According to Boltzmann equation in PET-MAD, on a structure that the potential relaxed and DFT didn't, trigonal Be₂AlAsTe₂ (P3m1) (temperature: 300, grain: 20) has an orientationally averaged κ_ph at T = 300 K from the BTE with MLIP force constants of 48.36 W m⁻¹ K⁻¹, a largest eigenvalue of the κ_l tensor at 300 K (MLIP + BTE) of 53.24 W m⁻¹ K⁻¹, a smallest eigenvalue of κ_lat (ML potential, phonon BTE, T = 300 K) of 38.60 W m⁻¹ K⁻¹, a ratio of κ_L along the most conductive direction to that along the least conductive at 300 K (Boltzmann transport, ML interatomic potential) of 1.38, a mean lattice contribution to the thermal conductivity at 300 K with all elements monoisotopic (Boltzmann equation, machine-learnt potential) of 58.92 W m⁻¹ K⁻¹ and a mode-averaged relative phonon linewidth ⟨Γ/ω⟩ (MLFF + BTE, 300 K) of 0.33 %.
According to r2SCAN, orthorhombic SrTmInO₄ (Pmc2₁) has an atomic volume of 13.7 A^3/atom.